W2Ru intermetallic [#164] / rVV10 / density of states within about 0.2 eV of the Fermi level 1.062 states/eV per atom
SrCrO2 [P4/mmm], on the lattice of SrCuO2 / PBEsol / computed band gap 0.00 eV
Zn3CdHgSeTe4 [#6] / OFR2 (remark: doubtful: the gap is so narrow that the bands may be crossed or inverted) / computed smallest direct gap 0.139 eV
Ta2Cu3 intermetallic [#139] / r2SCAN / volume 14.2 Å³/atom
MgCu2SiS2TeSe [#9] / r2SCAN / volume 21.8 Å³/atom
K2TlPO4 [#44], -1.5% biaxial strain parallel to (001) / PBEsol / computed smallest direct gap 3.708 eV
VWMoMn [P42/mmc] / r2SCAN-L / density of states within about 0.2 eV of the Fermi level 0.419 states/eV per atom
Ag2SiO3 [#19], +0.75% biaxial strain parallel to (001) / SevenNet-l3i5 (machine-learned potential) / energy relative to the unstrained cell 0.317 meV/atom / mean in-plane stress, positive in tension 0.487 GPa
Nb4Zn3 intermetallic [#191] / HSE06 / lowest optical phonon at the zone centre (negative if imaginary) 142.0 cm⁻¹
Pb2HfNbO6 (lead hafnium niobium oxide) [#123], P4/mmm atomic arrangement with 33% mixed pairs / PBEsol+DMFT / largest lasting moment of a d shell in the paramagnet 0.390 μB / largest instantaneous moment of a d shell 1.483 μB / mass enhancement of the quasiparticles 1.365
V4Mo3Ni intermetallic [#123] / TPSS / magnetic moment 0.12 μB/atom
Ca4P2ClI [#166] / PET-OMat-S+D3(BJ) (machine-learned potential) / formation energy -1.70 eV/atom
Cu3SbSe4 [#38] / HSE06 (remark: doubtful: it includes the strain energy of another functional's geometry) / energy relative to the I-42m order 94.01 meV/atom
rhombohedral Lu6MoO12 [R-3], -2% uniaxial strain along [0001] / r2SCAN (remark: doubtful) / hole mass (harmonic mean over directions) 2.124 m_e
fcc Rn, initial symmetry R-3m / rVV10 / bulk modulus 7 GPa
Ti3Mo2Al [P4/mmm] / LDA / density of states within about 0.2 eV of the Fermi level 1.006 states/eV per atom
NiCuO6 [R-3] / PBEsol / computed band gap 0.00 eV
Ti6CSe2 [#12], -3.6% biaxial strain parallel to (001) / PBEsol / volume 13.9 Å³/atom
SrCaMgPAs [#36] / PBEsol+D3(BJ) / computed smallest direct gap 1.353 eV
UPt2Sn [P63/mmc], +1.6% biaxial strain in the (0001) plane / PBEsol / density of states within about 0.2 eV of the Fermi level 1.575 states/eV per atom / spin polarisation near the Fermi level 40.83 % / largest spin moment on one atom 1.137 μB / energy relative to the unstrained cell 4.331 meV/atom / mean in-plane stress, positive in tension 2.170 GPa
MnFe4Pt2Ni intermetallic [#6] / MACE-MPA-0 (machine-learned potential) / bulk modulus 169 GPa
Zr4Ir7Ge6 [Im-3m] / PBEsol / volume 15.9 Å³/atom
TaO [I-4m2] / BEEF-vdW / density of states within about 0.4 eV of the Fermi level 0.656 states/eV per atom
C8H18N2O4 [#12], under 4 GPa / sX-LDA / electron effective mass 1.48 m_e